First-principles data

Q: What does PBEsol ΔSCF on r²SCAN+rVV10 geometries give for an O atom (in C4H10AlO; bonded to C and Al, and to Ru of the surface) of reacted AlMe2(OiPr) (split into C4H10AlO (on Ru) and CH4 (with H from the slab, with no bond to the surface)) on Ru(0001), with a full layer of H in fcc hollows (coverage 0.99 per nm²) (remark: not checked against measurements; other products may be lower)?
A: The core-level O 1s binding-energy shift (relative to O bonded to C and Al in gaseous AlMe2(OiPr), after adding the adsorbate-free surface's work function) is -1.00 eV.